TM gives CaLa$_2$Pd$_2$ (P4/mbm) a DOS within ~0.4 eV of E$_F$ of 0.894 states/eV per atom.
GGA-PBEsol gives Hf5Cr3Zn4N4 (Cm) (remark: doubtful: the cells may differ in a second way, such as a distortion that only some of them made, so their differences needn't come from the stated change) a ΔE$_f$ of -0.72 eV per atom.
HISS predicts that the (100) surface of FrNaH2 (P4/nmm) (13.5 Å film) has a CBM depth below vacuum of 0.81 eV.
HSE predicts that B substituting for C (site 1 of 3) in Nb6C3N (R3) (1 in 12) has a substitutional energy of 0.45 eV.
M11 predicts that Cs$_2$LiAgCl$_4$ (P4mm) has a theoretical energy band gap of 8.96 eV.
rVV10 predicts that a substitutional I impurity at the Se site (site 2 of 2) in Pb$_2$SeTe (P2/m) (1 in 6) (remark: doubtful: it includes the strain energy of another functional's geometry) has a substitutional energy of -0.02 eV.
BEEF-vdW predicts that a neutral Pt vacancy (12-fold site) in Pt5SnSb (P4/mmm) (28-atom cell) has a DOS within ~0.4 eV of E$_F$ of 0.348 states/eV per atom.
r²SCAN-L predicts that a neutral Ta vacancy in K3TiTa2O9 (P-3m1) (30-atom cell) (remark: doubtful: the cell, or its vacuum, may be too small for this result) has a DOS within ~0.4 eV of E$_F$ of 0.395 states/eV per atom.
GW (G0W0@r²SCAN) predicts that Ga5Al2N7 (Imm2) has a theoretical largest energy gap near the Fermi level of 3.651 eV and a theoretical energy gap between occupied and unoccupied states of 3.651 eV.
HSE gives the (110) surface of Rb2Te5 (C2/m) (13.5 Å film) a nearest-neighbor distance averaged over all atoms of 3.045 Å, a slab thickness between the outermost nuclei of 11.53 Å and a minimum interatomic distance of 2.747 Å.
GGA-PBEsol predicts that a neutral Pb monovacancy (site 3 of 3) in Pb$_5$Sn$_2$S$_7$ (P$\bar{1}$) (28-atom cell) has a theoretical energy gap between occupied and unoccupied states of 0.000 eV.
HSE predicts that PdNi$_2$S$_4$ (I4$_1$/amd) has a DOS within ~0.4 eV of E$_F$ of 0.358 states/eV per atom.
HSE predicts that the (10$\bar{1}$0) Sc$_2$PdGa$_3$ surface (P6$_3$/mmc) (13.7 Å film) has a theoretical energy band gap of 0.00 eV.
r²SCAN+rVV10 predicts that MnPdPtO$_6$ (P312) has an effective mass of electrons of 1.06 m_e.
BEEF-vdW predicts that Ba3SrHf2Se8 (Pm) (remark: doubtful) has a harmonic mean of the directional hole effective masses of 1.360 m_e.
HSE12s gives a substitutional Sn impurity at the Nb site (12-fold site) in Nb$_5$Se$_4$ (I4/m) (1 in 15) a DOS within ~0.4 eV of E$_F$ of 0.454 states/eV per atom.